crystal & system & functional & remark & net Rh growth per cycle (100 °C) [atoms/nm²] & net Rh growth per cycle (200 °C) [atoms/nm²] \\
\hline
plasma-free ALD of Rh on Rh(111) with (ethylcyclopentadienyl)(1,3-cyclohexadiene)Rh(I) dosed first and H$_2$O second & doses: 10 Pa for 2 s then 100 Pa for 10 s, with 5 s purges, chd: 1,3-cyclohexadiene & a mean-field microkinetic model on rev-vdW-DF2 (worse than guessing on published processes) & this model missed its lab check; the model has no sink for the precursor's carbon, so any that stays limits growth; no growth of Rh, with solid C favoured; that may be false, as this functional puts deposition too far uphill & 0.00 & 0.00 \\